Crystal	Symmetry	Case	Functional	Remark	Work function φ [eV]
AsHf6Sb2	-	film with its surfaces parallel to the (10-10) planes, thickness t ≈ 13 Å (ordered-cell indices), Zr substitution at the outermost Hf sites	r2SCAN meta-GGA	-	3.92
CsVSe3	C2221	(110) surface, 19.4 Å film	DFT-LDA	-	3.86
AgAl2Co(100) surface	I-4m2	d_slab = 5.5 Å	r2SCAN meta-GGA	-	4.50
Al2Pt8Rh(001) surface	C2/m	d_slab = 11.8 Å	HSE06 hybrid DFT	-	4.83
CrIr5	Amm2	(110) surface, 5.7 Å film	r2SCAN meta-GGA	doubtful	4.94
AgF2	Pbcn	(010) surface, 10.6 Å film	AM05	-	7.08
CuGa4Y5(101) surface	P4/mmm	d_slab = 10.2 Å	r²SCAN+SOC	-	3.72
ZrTiNbN3	I4mm	(110) surface, 4.4 Å film	WC	-	2.24
InBiO4	Cmmm	(100) surface, 10.2 Å film	DFT (PBEsol)	-	7.25
La3Zn2(110) surface	I4/mmm	d_slab = 7.9 Å	vdW-DF3-opt2	-	3.30
AlRh2Ta(110) surface	P4/mmm	d_slab = 8.1 Å	r²SCAN+SOC	-	4.64
Ga2YZn4(110) surface	Cmmm	d_slab = 11.6 Å	DFT (PBEsol)	-	4.47
C2NZr6	-	film with its surfaces parallel to the (101) planes, ~10 Å thick ({301} of the parent tetragonal lattice), outermost C replaced by Ge	WC	-	4.65
Ta3V2Mo3	Immm	(010) surface, 6.7 Å film	r²SCAN+SOC	-	4.82
BaGa2InZn(100) surface	Imm2	d_slab = 11.3 Å	DFT-LDA	-	3.68
Au4GaSc2Zn(11-20) surface	R-3m	d_slab = 6.9 Å	r2SCAN meta-GGA	-	4.13
MgPtPd4	Cmmm	(100) surface, 5.9 Å film	HISS	-	4.91
Cr3V(010) surface	Cmcm	d_slab = 8.0 Å	DFT-LDA	-	4.78
CeNi2Si2	I4/mmm	(100) surface, 8.0 Å film	r2SCAN meta-GGA	doubtful	3.87
CrRh3(311) surface	Pm-3m	d_slab = 6.8 Å	r2SCAN meta-GGA	doubtful	4.50
PdPtSTe3	-	Au dopant on a Pt site in a sheet, substitution level 1/4	HSE12s	doubtful	4.50
Co3NbTi2(001) surface	Imma	d_slab = 17.6 Å	r2SCAN meta-GGA	-	4.27
Hf2TaS5Te	Cm	sheet, 2 layers	r²SCAN+D3(BJ)	doubtful	4.87
Fe2Co3Ni2	-	(100) film, about 8 Å thick (on the ordered crystal's own axes), with Mn for the outermost Fe	HSEsol	-	3.81